gas-phase ligand exchange Mo(CH2CHCH2)Cp(CO)2 + AlCl3 → MoCpCl(CO)2 + Al(CH2CHCH2)Cl2 / PBE0-D3(BJ)//ωB97X-D3(BJ) (remark: not checked against measurements) / singlet TS enthalpy at 298 K with respect to the isolated reactants (step 1 of 2) 26.0 kJ mol⁻¹
vapor-phase ligand metathesis of TaI5 with AlH3 giving TaHI4 and AlH2I / CCSD(T)//ωB97X-D3(BJ) (remark: not checked against measurements; its basis overbinds saddles with such heavy atoms, so the barrier is probably too low) / singlet TS enthalpy at 298 K with respect to the isolated reactants (step 2 of 2) -104.4 kJ mol⁻¹
the gas-phase addition WOF4 + BH3 → WH(BH2O)F4 / ωB97M-V//ωB97X-D3(BJ) (remark: not checked against measurements) / singlet TS enthalpy at 298 K with respect to the isolated reactants (step 2 of 2) -5.7 kJ mol⁻¹
gas-phase insertion reaction of SiF2 with MoO2Br2 giving MoO2(SiBrF2)Br / r2SCAN-D4//ωB97X-D3(BJ) (remark: the same calculation in ωB97M-V missed its lab check on activation energies; a lower saddle may exist; part of the path wasn't followed, so the barrier may be higher) / singlet TS enthalpy at 298 K with respect to the isolated reactants -1.4 kJ mol⁻¹